Simulation summary

Calculations on Ge_Pt in Pt2Si3 [No. 194] (sublattice concentration 1/12) with HSE06 (remark: doubtful) yield a substitution energy of 2.84 eV.
Calculations on Bi_S (site 3 of 4) in Hf3PtS8 [No. 12] (sublattice concentration 1/24) with PBEsol (remark: doubtful: it includes the strain energy of another functional's geometry) yield a substitution energy of 2.43 eV.
Calculations on Sb substituting for Se (site 4 of 5) in Sn4Ge4S3Se5 [Pm] (1 in 10) with r2SCAN+rVV10 yield a substitution energy of 1.83 eV.
Calculations on Se_Cl (site 2 of 4) in ordered Ga0.5Al0.5Cl2 [No. 14] (sublattice concentration 1/16) with LDA (remark: doubtful: it includes the strain energy of another functional's geometry) yield a substitution energy of 2.64 eV.
Calculations on Co_Bi (next to 6 Te) in sulphotsumoite (Bi3Te2S) (sublattice concentration 1/18) with mBEEF (remark: doubtful: it includes the strain energy of another functional's geometry) yield a substitution energy of 0.90 eV.
With r2SCAN+D3(BJ), we obtain for P_S (site 1 of 4) in TaSn3S8 [No. 10] (sublattice concentration 1/16) a substitution energy of 2.24 eV.
With r2SCAN, we obtain for Pt_Au (site 1 of 2) in Pd12Au3Sb [No. 123] (sublattice concentration 1/6) a substitution energy of 0.28 eV.
With r2SCAN, we obtain for Ge_As in Sr5BiAs2 [No. 69] (sublattice concentration 1/8) a substitution energy of 1.82 eV.
With PBEsol, we obtain for Sb_Te (site 4 of 4) in ordered Hg0.25Zn0.75Te [No. 160] (sublattice concentration 1/16) a substitution energy of 1.26 eV.
With r2SCAN, we obtain for Cs_K in KHO [No. 14] (sublattice concentration 1/24) a substitution energy of 0.37 eV.
With HSE06, we obtain for Sr_Ba (5-fold site) in Ba5Al5Si [No. 187] (sublattice concentration 1/15) (remark: doubtful: it includes the strain energy of another functional's geometry) a substitution energy of -0.01 eV.
Calculations on Se substituting for P in Cs2PtP2 [C2/c] (1 in 12) with MACE-MPA-0 (machine-learned potential) yield a substitution energy of -0.27 eV.
With rev-vdW-DF2, we obtain for Sb_Sn in Ca3Ir4Sn4 [No. 121] (sublattice concentration 1/12) (remark: doubtful: it includes the strain energy of another functional's geometry) a substitution energy of -0.11 eV.
Calculations on Sn_Mg in MgTi [No. 129] (sublattice concentration 1/18) with PBEsol yield a substitution energy of -0.76 eV.
Calculations on Hg substituting for Au in Pd2AuZn [P4/mmm] (1 in 8) with r2SCAN yield a substitution energy of -0.26 eV.
With BEEF-vdW, we obtain for P_O in Li5AuO4 [No. 12] (sublattice concentration 1/16) (remark: doubtful: it includes the strain energy of another functional's geometry) a substitution energy of 5.09 eV.
With r2SCAN+SOC, we obtain for Ag_Mg in MgZrRh [No. 129] (sublattice concentration 1/18) (remark: doubtful: it includes the strain energy of another functional's geometry) a substitution energy of 0.50 eV.
Calculations on Hf_Zr in Zr [No. 225] (sublattice concentration 1/27) with PET-OMat-S (machine-learned potential) yield a substitution energy of 0.08 eV.
With HSE06, we obtain for Sb substituting for Te (next to 6 Pb) in Pb3SnSe2Te2 [R3m] (1 in 8) (remark: doubtful: it includes the strain energy of another functional's geometry) a substitution energy of 1.50 eV.
Calculations on In_Al in Zr3CuAl3Si2 [No. 157] (sublattice concentration 1/9) with r2SCAN+SOC yield a substitution energy of 0.98 eV.
Calculations on Ga_Ge in skutterudite SrPt4Ge12 (sublattice concentration 1/24) with N12 (remark: doubtful: it includes the strain energy of another functional's geometry) yield a substitution energy of 0.08 eV.
With MS0, we obtain for As substituting for O (next to 1 W) in wolframite-type MgWO4 [P2/c] (1 in 16) (remark: doubtful: it includes the strain energy of another functional's geometry) a substitution energy of 7.44 eV.
Calculations on Al substituting for In in Ca2Zn2In [P4/mbm] (1 in 6) with HSE06 yield a substitution energy of 0.66 eV.
Calculations on In substituting for Sn in TiPt6Sn [P4/mmm] (1 in 4) with MACE-MPA-0 (machine-learned potential) yield a substitution energy of -0.21 eV.
Calculations on Mn_Co in U2Co2Al [No. 127] (sublattice concentration 1/12) with r2SCAN yield a substitution energy of 0.31 eV.
Calculations on Cd_Ag (site 2 of 2) in Sc3PdAg3O8 [No. 12] (sublattice concentration 1/6) with vdW-DF2 (remark: doubtful: it includes the strain energy of another functional's geometry) yield a substitution energy of -1.00 eV.
With r2SCAN+rVV10, we obtain for Pd_Sn in chalcopyrite ZnSnP2 [No. 122] (sublattice concentration 1/8) (remark: doubtful) a substitution energy of 1.49 eV.
With HSE06, we obtain for Sb_Ge (site 2 of 4) in SnSi2Ge3 [No. 115] (sublattice concentration 1/12) a substitution energy of 0.99 eV.
With SOGGA11, we obtain for Cl_B in WB [No. 15] (sublattice concentration 1/14) (remark: doubtful: it includes the strain energy of another functional's geometry) a substitution energy of 6.04 eV.
Calculations on Cr_Al in Ti5Al2C3 MAX phase (sublattice concentration 1/8) with HSE06 yield a substitution energy of 1.85 eV.
Calculations on Ga substituting for Al in Sc3CoAl3Sn2 [P31m] (1 in 9) with HSE06 yield a substitution energy of 0.11 eV.
With HSE06, we obtain for Cu_Ru in VRuCoSi3 [No. 160] (sublattice concentration 1/4) a substitution energy of 1.27 eV.